compound & symmetry & system & method & remark & result \\
\hline
free-standing (011) slab of monoclinic (P21/c) HfO2 with 8 cation layers & - & surface substitution 3 O → 2 N, coverage 1 per 37 Å² on each side & r2SCAN on r2SCAN+rVV10 geometries & not checked against measurements & surface energy (mean of both faces, relative to the crystal and free NH3 and H2O at 0 K) 3.94 J/m2; energy relative to the bulk monoclinic (P21/c) phase and free NH3 and H2O at 0 K 1146.0 meV per cation; energy change from the bare film (per 3 O replaced by 2 N, taking up NH3 and giving off H2O, negative if favorable) 5.092 eV; magnitude of the difference between its faces' vacuum levels 0.00 eV \\
pre-reaction complex of the gas-phase protolysis RhCl(PF3)2 + CH3OH → Rh(CH3O)(PF3)2 + HCl & - & spin multiplicity 1 & ωB97M-V//ωB97X-D3(BJ) & not checked against measurements & enthalpy at 298 K relative to the separated reactants -114.3 kJ/mol \\
SrNiIn4 intermetallic & #63 & r²SCAN meta-GGA geometry, axes labelled b, c, a from longest to shortest & LAK + Boltzmann transport with a constant mean free path & not checked against measurements & transverse orbital magnetoresistance Δρ/ρ (averaged over three axes, with field times mean free path at 100 T nm) 3.6 %; transverse orbital magnetoresistance Δρ/ρ (averaged over three axes, with field times mean free path at 1000 T nm) 69 %; longitudinal orbital magnetoresistance Δρ/ρ (averaged over three axes, with field times mean free path at 100 T nm) 1.5 %; longitudinal orbital magnetoresistance Δρ/ρ (averaged over three axes, with field times mean free path at 1000 T nm) 21 % \\
additional molybdenum atom in the amorphous Cu50Zr50 matrix & - & initially placed in the largest voids and relaxed, averaged over sites & RPBE on r2SCAN geometries & not checked against measurements; a learned potential made the glass & solution energy (against bulk Mo) 0.71 eV; solution energy at the easiest hop's saddle (against bulk Mo) 1.63 eV \\
gas-phase reaction SiCl3(dmae) → SiCl3 + dmae & - & dmae: 2-dimethylaminoethoxo & ωB97M(2)//PBE0-D3(BJ) & not checked against measurements & bond dissociation enthalpy at 298 K 500.1 kJ/mol \\
hydroxylated monoclinic ZrO2(-111) surface (4.5 bridging OH/nm²) & - & surface Zr atom (bonded to 8 O; 1.6 Å below the adsorbate-free surface's top heavy atom) beside reacted acetylacetone (enol) (split into C5H7O2 (on Zr) and H (on O)), surface coverage 0.75 nm⁻² & HSE06 ΔSCF on r2SCAN+rVV10 geometries & its lab check passed, but had no case like this; its calibration, in a metal, may not carry over; other products may be lower; less sure for a transition metal in a compound & core-level Zr 3d5/2 binding energy (from the vacuum level of the adsorbate-free surface, calibrated to one measured line) 186.47 eV \\
a-InGaZnO4 at a low density of 5.24 g/cm³ & - & Zn atom (bonded to 4 O at 1.94 to 2.18 Å), quenched structure 8, no defects & LAK on r2SCAN geometries & such values missed their lab check; a learned potential made the glass & quadrupole coupling C_Q of ⁶⁷Zn 34.2 MHz \\
reaction Al(CH3CH(CH2)CH3)(MeCp)* → Al(MeCp)* + CH3CH(CH2)CH3* on Al/Sc-terminated Al3Sc(111) & - & - & rev-vdW-DF2 & - & Al-C distance in the transition state (breaking bond) 2.78 Å; magnitude of the transition state's imaginary frequency (rigid slab) 104 cm-1; net Bader charge on the adsorbate in the transition state -0.77 e; zero-point correction to the forward barrier 0.00 eV \\